At the HSE06 level, the (110) face of ordered Sn0.25Si0.25Ge0.5 in Imm2 (H-passivated thin film, t = 11.8 Å) shows an electron affinity of 3.27 eV.

At the optB88-vdW level, neutral interstitial Sb (Sb_i) in YSb4Te7 in P-3m1 (periodic cell with 36 atoms) shows a density of states within about 0.4 eV of the Fermi level of 0.209 states/eV per atom.

At the AM05 level, a substitutional Te impurity at the P site (TeP) (site 1 of 2) in B7N5P2 in R3m (25% Te-doped) shows a density of states within about 0.4 eV of the Fermi level of 0.085 states/eV per atom.

At the LDA level, the (11-20) surface of Li2S in P63/mmc (9.7 Å film) shows an ionization energy of 5.24 eV.

At the PBEsol level, a neutral vacancy on the Si sublattice (VSi) in MgZnSiO4 in Pmc2_1 (periodic cell with 28 atoms) (remark: doubtful: the cell isn't fully relaxed) shows a net spin moment of the cell of 2 μB and a largest spin moment on one atom of 0.451 μB.

According to BEEF-vdW, Cu substituting for Sn in Sn2TiO4 in P42/mbc (1 in 8) (remark: doubtful) has a net spin moment of the cell of 0.491 μB and a largest spin moment on one atom of 0.304 μB.

According to BEEF-vdW, a substitutional Ir impurity at the Cu site (IrCu) in anti-ReO3 cuprous nitride (1/24 substitution) has a substitution energy of 1.73 eV.

At the SCAN+rVV10 level, a substitutional Sn impurity at the As site (SnAs) in SrFe2PAs in I4mm (1/5 substitution) shows a density of states within about 0.4 eV of the Fermi level of 0.625 states/eV per atom.

According to PBEsol, a neutral vacancy on the Al sublattice (VAl) (13-fold site) in Co3CuAl4 in P4/mmm (periodic cell with 32 atoms) has a density of states within about 0.4 eV of the Fermi level of 0.442 states/eV per atom.

At the PBEsol level, a substitutional Sn impurity at the Zn site (SnZn) in Y2ZnAl in Amm2 (1/6 substitution) shows a substitution energy of -1.01 eV.

According to r²SCAN, the (11-20) face of ordered AlP0.5As0.5 in R-3m (slab thickness = 3.6 Å) has an ionization energy of 4.78 eV.

At the HSE12s level, InGe6Te8 in R-3 shows a theoretical band gap of 0.00 eV.

At the PBEsol level, the (110) surface of Ag3Al7 in C2/m (11.5 Å film) shows a work function of 4.12 eV.

At the PBEsol level, the (10-10) face of TaFeB in P-62m (slab thickness = 10.2 Å) shows a surface energy of 4.08 J/m2.

According to HSE06, ordered Ta0.25Nb0.75O2 in Immm has a density of states within about 0.4 eV of the Fermi level of 0.150 states/eV per atom.

At the r²SCAN+rVV10 level, La2SeF2Cl2 in R-3m shows a mean electron effective mass of 0.91 m_e.

At the PET-OMat-S (machine-learned potential) level, the (101) face of BaYCo4P4 in P4/mmm (slab thickness = 14.1 Å) shows a surface energy of 0.99 J/m2.

At the r²SCAN+D3(BJ)-ATM level, the (100) face of YCuOSe in P4/nmm (slab thickness = 3.8 Å) shows an ionization energy of 4.17 eV.

At the PBEsol level, the (101) surface of Zr4NbGa3 in I4/mcm (7.0 Å film) shows a work function of 3.79 eV.

According to PBEsol, a neutral vacancy on the Mo sublattice (VMo) (next to 6 Se) in a sheet of NbMo2Se4Te2 (periodic cell with 27 atoms) has a density of states within about 0.4 eV of the Fermi level of 0.479 states/eV per atom.

At the r²SCAN+rVV10 level, a substitutional Nb impurity at the Ge site (NbGe) in MnGaGe in P4/nmm (1/8 substitution) shows a density of states within about 0.4 eV of the Fermi level of 0.471 states/eV per atom, a spin polarisation near the Fermi level of -23.28 %, a net spin moment of the cell of 24.26 μB and a largest spin moment on one atom of 3.506 μB.

At the r²SCAN level, Be substituting for Co in B2 CoFe in Pm-3m (1 in 16) shows a density of states within about 0.4 eV of the Fermi level of 0.493 states/eV per atom, a spin polarisation near the Fermi level of -46.41 %, a net spin moment of the cell of 74.62 μB and a largest spin moment on one atom of 3.026 μB.

At the PET-OMAD-S (machine-learned potential) level, HfTaAu in P4/nmm shows a bulk modulus of 155 GPa.

According to HSE06, the (11-20) face of KCdSbCl6 in P312 (slab thickness = 3.4 Å) has a surface energy of 0.17 J/m2.